First-principles data

r2SCAN gives a sheet of ZrNI a mean in-plane Young's modulus of the sheet of 154.3 N/m.